Computed values

| Formula | Symmetry | Method | Result |
|---|---|---|---|
| CsGaSiO4 | P6_3 | r2SCAN shifted to the HSE06 gap | refractive index at long wavelengths 1.62; electronic permittivity 2.61; refractive index at 589 nm 1.63; birefringence at long wavelengths 0.015; birefringence at 589 nm 0.016; Abbe number 66 |
| NaSb | P21/c | r2SCAN+rVV10 shifted to the HSE06 gap | refractive index at long wavelengths 3.33; electronic permittivity 11.1; refractive index at 589 nm 3.94; birefringence at long wavelengths 0.208; birefringence at 589 nm 0.145; onset of direct absorption at 1 per μm 1.14 eV |